DFT results

CuPdIrMg3Y3 (P-6) / r2SCAN meta-GGA / plasma energy: 3.14 eV / rms electron group velocity at E_F: 3.21 ×10⁵ m/s / product of resistivity and mean free path: 19.5 ×10⁻¹⁶ Ω m² / min. plasma freq.: 2.53 eV / largest principal value of ω_p: 4.11 eV / electrical resistivity times electron mean free path (ρ·λ) for transport along the best axis: 11.3 ×10⁻¹⁶ Ω m²
Mg4Ba (I4/mmm) / r2SCAN meta-GGA / plasma energy: 4.22 eV / rms electron group velocity at E_F: 6.41 ×10⁵ m/s / product of resistivity and mean free path: 19.3 ×10⁻¹⁶ Ω m² / min. plasma freq.: 3.99 eV / largest principal value of ω_p: 4.33 eV / electrical resistivity times electron mean free path (ρ·λ) for transport along the best axis: 18.6 ×10⁻¹⁶ Ω m²
CaLa3Co (Pm-3m) / r2SCAN meta-GGA / plasma energy: 2.20 eV / rms electron group velocity at E_F: 2.31 ×10⁵ m/s / product of resistivity and mean free path: 25.6 ×10⁻¹⁶ Ω m²
Er6Zn23Ge (Fm-3m) / r2SCAN meta-GGA / plasma energy: 3.35 eV / rms electron group velocity at E_F: 4.90 ×10⁵ m/s / product of resistivity and mean free path: 24.2 ×10⁻¹⁶ Ω m²
PdYBaSe3 (Pnma) / r2SCAN+rVV10 / plasma energy: 1.56 eV / rms electron group velocity at E_F: 3.59 ×10⁵ m/s / product of resistivity and mean free path: 72.9 ×10⁻¹⁶ Ω m² / min. plasma freq.: 0.14 eV / largest principal value of ω_p: 2.68 eV / electrical resistivity times electron mean free path (ρ·λ) for transport along the best axis: 24.8 ×10⁻¹⁶ Ω m²
yttrium bismuthide (P6_3/mmc) / r2SCAN+rVV10 / plasma energy: 1.83 eV / rms electron group velocity at E_F: 5.51 ×10⁵ m/s / product of resistivity and mean free path: 86.6 ×10⁻¹⁶ Ω m² / min. plasma freq.: 1.52 eV / largest principal value of ω_p: 1.97 eV / electrical resistivity times electron mean free path (ρ·λ) for transport along the best axis: 76.1 ×10⁻¹⁶ Ω m²
Bi5Pd6Ca3 (Immm) / r2SCAN meta-GGA / plasma energy: 3.47 eV / rms electron group velocity at E_F: 5.04 ×10⁵ m/s / product of resistivity and mean free path: 21.9 ×10⁻¹⁶ Ω m² / min. plasma freq.: 3.13 eV / largest principal value of ω_p: 3.87 eV / electrical resistivity times electron mean free path (ρ·λ) for transport along the best axis: 17.3 ×10⁻¹⁶ Ω m²
PuCe2Cs2S6 (C2/m) / r2SCAN+rVV10 / plasma energy: 0.15 eV / rms electron group velocity at E_F: 0.14 ×10⁵ m/s / product of resistivity and mean free path: 301 ×10⁻¹⁶ Ω m² / min. plasma freq.: 0.02 eV / largest principal value of ω_p: 0.21 eV / electrical resistivity times electron mean free path (ρ·λ) for transport along the best axis: 164 ×10⁻¹⁶ Ω m²
La2IrIn (Cmcm) / r2SCAN meta-GGA / plasma energy: 3.23 eV / rms electron group velocity at E_F: 4.50 ×10⁵ m/s / product of resistivity and mean free path: 24.2 ×10⁻¹⁶ Ω m² / min. plasma freq.: 2.11 eV / largest principal value of ω_p: 3.81 eV / electrical resistivity times electron mean free path (ρ·λ) for transport along the best axis: 19.9 ×10⁻¹⁶ Ω m²
GaMo2Ti (Ama2) / r2SCAN meta-GGA / plasma energy: 3.03 eV / rms electron group velocity at E_F: 2.37 ×10⁵ m/s / product of resistivity and mean free path: 13.9 ×10⁻¹⁶ Ω m² / min. plasma freq.: 2.80 eV / largest principal value of ω_p: 3.36 eV / electrical resistivity times electron mean free path (ρ·λ) for transport along the best axis: 11.2 ×10⁻¹⁶ Ω m²
PbPdDy (P-62m) / r2SCAN meta-GGA / plasma energy: 3.05 eV / rms electron group velocity at E_F: 5.26 ×10⁵ m/s / product of resistivity and mean free path: 29.2 ×10⁻¹⁶ Ω m² / min. plasma freq.: 1.76 eV / largest principal value of ω_p: 4.66 eV / electrical resistivity times electron mean free path (ρ·λ) for transport along the best axis: 13.6 ×10⁻¹⁶ Ω m²
Pd5TaMg4 (P4/mmm) / r2SCAN meta-GGA / plasma energy: 5.21 eV / rms electron group velocity at E_F: 6.72 ×10⁵ m/s / product of resistivity and mean free path: 13.2 ×10⁻¹⁶ Ω m² / min. plasma freq.: 5.03 eV / largest principal value of ω_p: 5.54 eV / electrical resistivity times electron mean free path (ρ·λ) for transport along the best axis: 13.0 ×10⁻¹⁶ Ω m²
NiTa2S6 (C2/m) / r2SCAN+rVV10 / plasma energy: 1.36 eV / rms electron group velocity at E_F: 2.97 ×10⁵ m/s / product of resistivity and mean free path: 89.9 ×10⁻¹⁶ Ω m² / min. plasma freq.: 0.20 eV / largest principal value of ω_p: 2.20 eV / electrical resistivity times electron mean free path (ρ·λ) for transport along the best axis: 35.9 ×10⁻¹⁶ Ω m²
Ni3Er2Si5 (Ibam) / r2SCAN meta-GGA / plasma energy: 3.34 eV / rms electron group velocity at E_F: 5.14 ×10⁵ m/s / product of resistivity and mean free path: 24.3 ×10⁻¹⁶ Ω m² / min. plasma freq.: 2.68 eV / largest principal value of ω_p: 3.71 eV / electrical resistivity times electron mean free path (ρ·λ) for transport along the best axis: 19.8 ×10⁻¹⁶ Ω m²
Nb5Ni4P4 (I4/m) / r2SCAN meta-GGA / plasma energy: 2.41 eV / rms electron group velocity at E_F: 2.69 ×10⁵ m/s / product of resistivity and mean free path: 23.7 ×10⁻¹⁶ Ω m² / min. plasma freq.: 2.31 eV / largest principal value of ω_p: 2.61 eV / electrical resistivity times electron mean free path (ρ·λ) for transport along the best axis: 20.9 ×10⁻¹⁶ Ω m²
Ba4Si23 (Pm-3n) / r2SCAN meta-GGA / plasma energy: 1.71 eV / rms electron group velocity at E_F: 2.02 ×10⁵ m/s / product of resistivity and mean free path: 37.6 ×10⁻¹⁶ Ω m²